Simulation summary

With r2SCAN, we obtain for an O atom (bonded to 1 In, 1 Ga and 2 Zn; 3.76 Å from the defect) at interstitial H (charge -1; as a hydroxyl; nearest metals Ga at 2.3 Å, Zn at 2.4 Å, Zn at 2.7 Å, Zn at 2.8 Å and In at 3.0 Å) in amorphous InGaZnO_x (In/Ga/Zn molar ratio 1/3/6) (remark: not checked against measurements; a learned potential made the glass; metals trap two of the electrons, and in HSE06 such forms are almost never as stable as charge +1; without the cell's charged background, about 0.2 eV higher per unit of positive charge; with the core hole its sign may differ) an O 1s XPS binding energy shift (initial-state approximation) referenced to the mean of all O sites in the defect-free film of 0.43 eV and a change in the atom's initial-state O 1s binding energy on introducing the defect of 0.11 eV.
With r2SCAN, we obtain for an O atom (of a hydroxyl; neighbours Zn at 2.06 Å (which has 3 O), In at 2.27 Å (6 O), In at 2.34 Å (6 O); H at 0.968 Å; 0.97 Å from the defect) at interstitial H (charge -1; as a hydroxyl; nearest metals Zn at 2.3 Å, In at 2.6 Å, Ga at 2.7 Å, In at 2.8 Å and Ga at 2.8 Å) in amorphous In-Ga-Zn oxide (In:Ga:Zn = 1:1:4) (remark: not checked against measurements; a learned potential made the glass; it may ionize in a larger cell; metals trap two of the electrons, and in HSE06 such forms are almost never as stable as charge +1; without the cell's charged background, about 0.2 eV higher per unit of positive charge; with the core hole its sign may differ) an O 1s XPS binding energy shift (initial-state approximation) referenced to the mean of all O sites in the defect-free film of 0.99 eV and a change in the atom's initial-state O 1s binding energy on introducing the defect of 0.74 eV.
Calculations on an O atom (bonded to 2 In and 1 Ga; to 3 In and 1 Ga without the defect; 3.71 Å from the defect) at interstitial H (charge +1; as a hydroxyl; nearest metals Zn at 2.4 Å, In at 2.5 Å, Zn at 2.6 Å, In at 2.7 Å and Ga at 3.0 Å) in amorphous InGaZnO_x (In/Ga/Zn molar ratio 4/2/3) with r2SCAN (remark: not checked against measurements; a learned potential made the glass; without the cell's charged background, about 0.2 eV higher per unit of positive charge; with the core hole its sign may differ) yield an O 1s XPS binding energy shift (initial-state approximation) referenced to the mean of all O sites in the defect-free film of -0.08 eV and a change in the atom's initial-state O 1s binding energy on introducing the defect of 0.11 eV.
Calculations on an O atom (bonded to 1 Ga and 2 Zn; to 1 In, 1 Ga and 2 Zn without the defect; 3.53 Å from the defect) at interstitial H (charge -1; as H on metal; nearest metals In at 1.8 Å, In at 2.0 Å, Ga at 2.7 Å, Zn at 2.7 Å and Zn at 3.0 Å) in amorphous-phase InGaZnO4 with r2SCAN (remark: not checked against measurements; a learned potential made the glass; usually not the lowest form at this charge; includes a lasting rearrangement of the glass; without the cell's charged background, about 0.2 eV higher per unit of positive charge; with the core hole its sign may differ) yield an O 1s XPS binding energy shift (initial-state approximation) referenced to the mean of all O sites in the defect-free film of -0.39 eV and a change in the atom's initial-state O 1s binding energy on introducing the defect of 0.11 eV.